Simulation summary

Within r2SCAN meta-GGA, the MnIr$_3$ (10$\bar{1}$7) surface in #166 is found to have an electron work function of 5.0 eV.
Within r2SCAN meta-GGA, Mg$_4$Mn$_3$Ga$_3$ in #194 is found to have a mean atomic volume of 17 Å³/atom.
Within r2SCAN+rVV10, CuNiFeS$_4$ in #12 is found to have a net magnetic moment μ of 0.0 μ_B/atom.
AgZrNS in #31 was studied in AFQMC on cohesion (with the RPA's size correction), where its atomisation energy per atom calculated with AFQMC equals 5.44 eV per atom and its proportion of the cohesion energy arising from correlation effects equals 41 %.
Within r2SCAN+U+rVV10, BiCoMn$_2$O$_6$ in #11 is found to have a calculated band-gap energy of 0.3 eV.
Within r2SCAN+U+rVV10, La$_2$NiHfO$_6$ in #14 is found to have a formation energy per atom of -3.4 eV per atom.
The (12-32) surface of LaCrO3 in R-3c was studied in r2SCAN+U, where its E$_{surf}$ equals 1.7 J/m2.
Pd3C2 in P31m was studied in r2SCAN meta-GGA, where its D$_{calc}$ equals 8.58 g/cm^3, its energy above the convex hull of competing phases equals 184 meV/atom, its cohesive energy E$_c$ equals 5.32 eV per atom and its electronic DOS g(E$_F$) equals 0.83 per eV per atom.
Within r2SCAN meta-GGA, Co2ZnGe in Fm-3m is found to have a formation energy per atom of 0.0 eV per atom.
Within r2SCAN+rVV10, CuPtMo$_2$S$_6$ in #20 (remark: the magnetic order is undecided) is found to have a net magnetic moment μ of 0.1 μ_B/atom.
AgSbTe in #11 was studied in r2SCAN+rVV10, where its formation energy per atom equals 0.0 eV per atom.
Within HSE06 hybrid DFT, ordered Sr$_{0.5}$Ca$_{0.5}$SiF$_6$ in #111 is found to have a calculated E$_g$^dir of 9.84 eV.